Computed values

Ni2FeBe in No. 123, +2.25% biaxial strain in the (001) plane; PET-OMat-S (machine-learned potential); E_strain 6.783 meV atom⁻¹; mean in-plane stress (negative in compression) 4.554 GPa